Computed values

MnRh4CuAl2 (space group P4/mmm)
functional: r2SCAN
3p-projected electron count per Al site in the occupied bands: 2.2
DOS-weighted average of E − E_F over occupied Al 3p states: -3.76 eV